half-Heusler HfPdSn [F-43m], neutral vacancy on the Sn sublattice, 24-atom host supercell, chemical potentials taken from the elemental phases; PET-OMat-S (machine-learned potential); E_f 3.80 eV
CoB [Pnma], (100) surface, 10.2 Å film; PBEsol; surface energy γ 3.53 J/m²
cadmium mercury zinc sulfide Cd2HgZn2S5 [R3m], (11-20)-oriented surface, 8.0 Å thick film; r²SCAN+rVV10; electron affinity χ 4.27 eV
CdZnSSe [Pmc21]; PBEsol; length of lattice vector a 3.994 Å; b lattice parameter 7.043 Å; cell parameter along the c axis 6.668 Å
zinc sulfide ZnS [P4_2/mnm], (001)-oriented surface, 15.2 Å thick film; HSE06@PBE; electron affinity χ 3.31 eV [experimental value: ZnS (phase not stated): electron affinity 3.82 eV (300 K)]
IrPtGeSi [Pmc21], (010) surface, 18.2 Å film; r²SCAN+SOC; DOS near EF (about ±0.2 eV) 0.171 states/eV per atom
cobalt nickel hydride CoNi3H4 [Pm-3m]; PET-OMat-S (machine-learned potential); mean atomic volume 6.4 Å^3/atom
WReS2Te2 [Pm]; LDA (remark: doubtful: it includes the strain energy of another functional's geometry); ΔHf -0.36 eV atom⁻¹
MnP-type MoAs [Pnma]; PW91; DOS near EF (about ±0.2 eV) 0.581 states/eV per atom
silver indium telluride AgInTe2 [R3m], (11-20)-oriented surface, 9.3 Å thick film; LDA; computed lowest direct band-gap energy E_dir 0.441 eV [experimental value: bulk AgInTe2 (I-42d): smallest direct gap 1.12 eV (300 K, absorption)]
indium antimonide InSb, (110)-oriented film, t ≈ 9 Å, outermost Sb atoms replaced with Bi; PBE; average distance from each atom to its closest neighbor 2.874 Å; out-of-plane distance between the outermost atoms 7.884 Å; distance from a substituted site to the nearest host atom in the film 2.919 Å
CsCl-type CoFe (110), 11.9 Å thick film; PBE; net magnetic moment μ 2.22 μB per atom